We ran GGA-PBEsol on ZrNb2N3 in P-6m2 and found that its volume is 10.8 Å³ per atom. When CdY4Se7 in Cm is calculated with mBEEF (remark: doubtful: it includes the strain energy of another functional's geometry), the formation energy is -1.78 eV per atom. We ran HSE06 hybrid DFT on ScIrCoIn in F-43m and found that its formation energy is -0.48 eV per atom. When RbNaMgO2 in C2/c (-1.5% isotropic strain within the (001) plane) is calculated with r2SCAN+D3(BJ), the lowest optical phonon at the zone centre (negative if imaginary) is 64.27 cm⁻¹, the mean electronic relative permittivity is 2.846 and the long-wavelength refractive index (mean over directions) is 1.687.